At the optB88-vdW level, the neutral S vacancy (V_{S}) (site 3 of 6) in ordered W0.25Mo0.75S1.5Se0.5 (No. 8) (24 atoms/cell) shows a computed energy gap between occupied and unoccupied states of 0.108 eV.

According to PBE, Zn substituting for Ga (site 1 of 2) in GaAlBAs3 (P3m1) (1 in 6) has a computed energy gap between occupied and unoccupied states of 0.000 eV.

According to vdW-DF, a neutral Ge vacancy (site 3 of 3) in Ge3Si5 (P3m1) (32-atom cell) has a computed energy gap between occupied and unoccupied states of 0.000 eV.

At the PBE level, CoSb3 (Im-3) shows a computed energy gap between occupied and unoccupied states of 0.166 eV and a computed largest spacing between adjacent energy levels near the Fermi level of 0.266 eV. When it is measured, the band gap is 0.04 eV (skutterudite, p-type, low-temperature quantum oscillations, Shubnikov-de Haas).